First-principles data

We ran PET-OMat-S+D3(BJ) (machine-learned potential) on hexagonal molybdenum disilicide (biaxially strained by +1.2% in the (10-10) plane) and found that its strain energy E_s is 5.722 meV/atom and its mean biaxial stress (tension positive) is 5.675 GPa. We ran PBEsol+D3(BJ) on Na3Li3TePo2 in Imm2, No. 44 (+2.25% strain applied along the [001] axis) and found that its strain energy E_s is 1.227 meV/atom and its uniaxial stress (+ tensile, − compressive) is 0.633 GPa.